Calculated properties

compound, symmetry, method, vertex-corrected QSGW band gap [eV], minimum direct band gap from QSGW with vertex corrections [eV]
cubic PdSnS, "P213, cubic", QSGW with the vertex, 0.34, 0.66